Sc7P3 in P63mc, neutral Sc vacancy (site 1 of 3), 40-atom cell, Sc-rich
functional: PET-MAD-S 1.6 (machine-learned potential)
defect formation enthalpy ΔHf: 2.54 eV

HfRuPdGa in I-4m2, No. 119, neutral gallium vacancy (V_Ga), supercell size: 32 atoms, reference: pure elements
functional: PET-MAD-S 1.6 (machine-learned potential)
defect formation enthalpy ΔHf: 2.60 eV

SrMg2Rh2 in P4/mbm, neutral Sr-on-Mg antisite, 30-atom cell, from the pure elements
functional: SevenNet-l3i5 (machine-learned potential)
defect formation enthalpy ΔHf: 1.38 eV

LaYNiCu in Amm2, neutral Y vacancy, 24-atom cell, from the pure elements
functional: GGA-PBEsol
defect formation enthalpy ΔHf: 2.49 eV

MoNi7 in P-6m2, No. 187, neutral molybdenum-on-nickel antisite defect (Mo_Ni) (site 3 of 3), 24-atom host supercell, Mo-rich regime
functional: GGA-PBEsol
defect formation enthalpy ΔHf: 0.32 eV

Sc2TiVO6 in R3, No. 146, neutral scandium vacancy (Vac_Sc) (site 2 of 2), supercell size: 40 atoms, reference: pure elements
functional: r²SCAN
remark: not the ground state
defect formation enthalpy ΔHf: 5.40 eV

TlCuF3 in I4/mcm, No. 140, neutral fluorine vacancy (V_F) (2-fold site), supercell size: 30 atoms, reference: pure elements
functional: r²SCAN
defect formation enthalpy ΔHf: 3.15 eV

yttrium manganese boride YMn2B2 in #139, neutral Y-on-Mn antisite, 25-atom supercell, referenced to the pure elements
functional: MACE-MPA-0 (machine-learned potential)
defect formation enthalpy ΔHf: 2.94 eV